[MEAM (force field)] Al3Co2 [#164], biaxially strained by +2% in the (11-20) plane: elastic strain energy = 9.119 meV/atom, avg. in-plane stress (+ = tension) = 5.063 GPa
[HSE] U3Si [#140], (100) biaxial strain, ε_∥ = +2.4%, ε_⊥ = 0: elastic strain energy = 25.01 meV/atom, avg. in-plane stress (+ = tension) = 8.386 GPa
[PET-MAD-S 1.6 (machine-learned potential)] PbGe4O9 [C2], +3.6% uniaxial strain along [100]: elastic strain energy = 6.502 meV/atom, uniaxial stress (tension positive) = 4.518 GPa
[GGA-PBEsol] Zn2CuMgSe4 [#121], -1% axial strain in the [100] direction: elastic strain energy = 0.172 meV/atom, uniaxial stress (tension positive) = -0.196 GPa
[r²SCAN] Hg2Cd5Te7 [#160], biaxially strained by +1.5% in the (0001) plane: elastic strain energy = 3.251 meV/atom, avg. in-plane stress (+ = tension) = 1.050 GPa
[rev-vdW-DF2] HRhS2 [#31], biaxially strained by +0.8% in the (010) plane: elastic strain energy = 1.065 meV/atom, avg. in-plane stress (+ = tension) = 1.345 GPa
[PET-OMat-S+D3(BJ) (machine-learned potential)] laitakarite (Bi4Se3), +2.4% axial strain along [0001] at fixed cross-section: elastic strain energy = 2.827 meV/atom, uniaxial stress (tension positive) = 1.275 GPa
[LDA] Ni3CoSe4 [#215], biaxially strained by -1.5% in the (110) plane: elastic strain energy = 2.198 meV/atom, avg. in-plane stress (+ = tension) = -1.384 GPa